PBEsol+D3(BJ) predicts that SbSeCl [R-3m, no. 166] has an electron band mass of 0.24 m_0.